Computed values

Al6C3N2 (space group R-3m), Cu_Al defect (next to 3 C), 16.7% Cu / PBEsol+DMFT / largest screened d-shell local moment in the paramagnetic phase: 0.014 Bohr magnetons / max. d-shell μ_inst: 0.599 Bohr magnetons
Mo2CrPtN (space group P4/mmm), neutral Mo-on-Pt antisite, 30-atom cell / PBEsol+DMFT / largest screened d-shell local moment in the paramagnetic phase: 2.177 Bohr magnetons / max. d-shell μ_inst: 2.863 Bohr magnetons
antiperovskite GaCr3N, O_N defect, 1 in 8 / PBEsol+DMFT / largest screened d-shell local moment in the paramagnetic phase: 0.777 Bohr magnetons / max. d-shell μ_inst: 2.174 Bohr magnetons
NbTa2CN2 (space group P3m1), P_N defect (next to 6 Ta), 1 in 8 / PBEsol+DMFT / largest screened d-shell local moment in the paramagnetic phase: 0.115 Bohr magnetons / max. d-shell μ_inst: 1.624 Bohr magnetons
VCuRb2S4 (space group Fddd), Mo_V defect, 1 in 4 / PBEsol+DMFT / largest screened d-shell local moment in the paramagnetic phase: 0.801 Bohr magnetons / max. d-shell μ_inst: 1.819 Bohr magnetons
Sn2MnY6, (10-10) surface slab, about 14 Å thick (on the ordered crystal's own axes), with Pb for the outermost Sn / PBEsol+DMFT / largest screened d-shell local moment in the paramagnetic phase: 1.068 Bohr magnetons / max. d-shell μ_inst: 2.494 Bohr magnetons / quasiparticle mass enhancement 1/Z: 1.193
(100) Ni8Sb surface (space group I4/mmm), 11.3 Å film / PBEsol+DMFT / largest screened d-shell local moment in the paramagnetic phase: 0.633 Bohr magnetons / max. d-shell μ_inst: 1.038 Bohr magnetons / quasiparticle mass enhancement 1/Z: 2.162
Zn2Rh3MgO8 (space group R-3m), neutral v_O defect (next to 3 Rh and 1 Zn), 28-atom cell / PBEsol+DMFT / largest screened d-shell local moment in the paramagnetic phase: 0.000 Bohr magnetons / max. d-shell μ_inst: 1.119 Bohr magnetons
Cu2Ti (space group Cmcm) / PBEsol+DMFT / largest screened d-shell local moment in the paramagnetic phase: 0.314 Bohr magnetons / max. d-shell μ_inst: 1.691 Bohr magnetons / quasiparticle mass enhancement 1/Z: 1.363
RhHfP (space group P31m), neutral v_P defect (next to 6 Hf and 3 Rh), 27-atom cell / PBEsol+DMFT / largest screened d-shell local moment in the paramagnetic phase: 0.066 Bohr magnetons / max. d-shell μ_inst: 1.215 Bohr magnetons
ordered VSnS2.5Se1.5 (space group Pm), As_Se defect (site 2 of 3), 1 in 6 / PBEsol+DMFT / largest screened d-shell local moment in the paramagnetic phase: 1.399 Bohr magnetons / max. d-shell μ_inst: 2.160 Bohr magnetons
L12-ordered PtFe3 / PBEsol+DMFT / largest screened d-shell local moment in the paramagnetic phase: 1.916 Bohr magnetons / max. d-shell μ_inst: 2.464 Bohr magnetons
Ta5VPt2 (space group P-4m2) / PBEsol+DMFT / largest screened d-shell local moment in the paramagnetic phase: 0.665 Bohr magnetons / max. d-shell μ_inst: 1.974 Bohr magnetons
AuPdV (space group C2/c) / PBEsol+DMFT / largest screened d-shell local moment in the paramagnetic phase: 0.793 Bohr magnetons / max. d-shell μ_inst: 2.179 Bohr magnetons / quasiparticle mass enhancement 1/Z: 1.687
D019 GaFe3 (space group P63/mmc) / PBEsol+DMFT / largest screened d-shell local moment in the paramagnetic phase: 1.651 Bohr magnetons / max. d-shell μ_inst: 2.282 Bohr magnetons
SrRuGe3 (space group P63/mmc) / PBEsol+DMFT / largest screened d-shell local moment in the paramagnetic phase: 0.052 Bohr magnetons / max. d-shell μ_inst: 1.418 Bohr magnetons / quasiparticle mass enhancement 1/Z: 1.065